First-principles data

monoclinic V₂ReS₆ (Cm), +0.75% uniaxial strain along [010] by r2SCAN+D3(BJ) -> density of states within about 0.2 eV of the Fermi energy 0.406 states/eV per atom, elastic strain energy 0.576 meV atom⁻¹, applied uniaxial stress (σ > 0 for tension) 1.501 GPa
orthorhombic LaRu₂Si (Cmcm), at 16 GPa by r²SCAN -> density of states within about 0.2 eV of the Fermi energy 0.550 states/eV per atom
cubic RhGa₂ (Fm3̄m), on the lattice of RhSn2 by GGA-PBEsol -> density of states within about 0.2 eV of the Fermi energy 0.667 states/eV per atom, ⟨vF⟩ 6.356 10⁵ m/s, G_VRH 18.04 GPa, modulus of elasticity (Hill average) 42.06 GPa, second-order elastic constant C11 41.54 GPa, second-order elastic constant C12 10.67 GPa
tetragonal URuGa₅ (P4/mmm), +3.6% shear strain between [110] and [001] by LDA (remark: not the ground state) -> density of states within about 0.2 eV of the Fermi energy 0.916 states/eV per atom, spin polarisation of the electronic states near the Fermi level -1.09 %, largest local magnetic moment (spin contribution) 1.091 μB
orthorhombic Ti₂Mo₅Co (Pmmm), +3% uniaxial strain along [100] by HSEsol -> density of states within about 0.2 eV of the Fermi energy 0.558 states/eV per atom, spin polarisation of the electronic states near the Fermi level 20.06 %, largest local magnetic moment (spin contribution) 1.807 μB
tetragonal Sr₂Au₄AgSn₃ (P4̄m2) by r2SCAN-L -> density of states within about 0.2 eV of the Fermi energy 0.356 states/eV per atom
rhombohedral LaTiP₂ (R3̄m) by SCAN+rVV10 -> density of states within about 0.2 eV of the Fermi energy 0.535 states/eV per atom, ⟨vF⟩ 4.267 10⁵ m/s
Ni5Si (P-62m) by GGA-PBEsol -> density of states within about 0.2 eV of the Fermi energy 1.246 states/eV per atom